## wurtzite InN [P63mc], neutral N vacancy, 36-atom cell
r²SCAN results
theoretical maximum gap around the Fermi energy: 1.046 eV
theoretical energy gap between occupied and unoccupied states: 0.000 eV
experimental value: undoped InN (P63mc): band gap = 0.7 eV (300 K, direct)

## GeSc2SeTe3, neutral Ge vacancy in a sheet, 28-site supercell
GGA-PBEsol results
out-of-plane distance between the outermost atoms: 10.55 angstrom
average nearest-neighbor outward relaxation at the defect site: -0.120 angstrom
maximum host-atom displacement Δr_max: 0.199 angstrom

## MoN [P31c], O substituting for N (site 2 of 2), 1 in 16
rev-vdW-DF2 results
N(E) within ~0.4 eV of EF: 0.372 states/eV per atom

## tetragonal In2AsBi [P4mm, no. 99], two-dimensional (2D) nanosheet, 2-layer slab
r²SCAN+D3(BJ) results
N(E) within ~0.2 eV of EF: 0.144 states/eV per atom

## trigonal MgCd2Cl6 [P-31m, no. 162], two-dimensional (2D) nanosheet, 2-layer slab
revPBE+D3(BJ) results
effective mass of electrons: 0.57 m_e

## tetragonal CoCu2(001) slab [I4/mmm, no. 139], film thickness 5.6 Å
GGA-PBE results
vacuum work function: 4.66 eV

## trigonal TiPtS4 [P-3m1, no. 164], neutral Pt vacancy, 24-atom cell, μi = μi(pure element)
optB86b-vdW results
remark: doubtful: it includes the strain energy of another functional's geometry
formation energy: 3.74 eV

## hexagonal sodium phosphide(0001) slab [P63/mmc, no. 194], film thickness 17.7 Å
HSE03 results
theoretical electronic band gap: 0.86 eV

## tetragonal Cs2InAlBr4Cl2 [I4/mmm, no. 139]
GGA-PBEsol results
theoretical electronic band gap: 1.96 eV

## rhombohedral Al2CS(11-20) slab [R3m, no. 160], film thickness 3.5 Å
PBE0@PBE results
ionisation energy: 5.80 eV

## TaNbC2 [P-3m1], Bi substituting for Nb, 1 in 8
PET-OMat-S (machine-learned potential) results
substitution energy: 6.32 eV

## monoclinic Ga4Te2SeS [Cm, no. 8], two-dimensional (2D) nanosheet, 1 monolayer
HSE06@PBE results
theoretical Eg (direct): 2.223 eV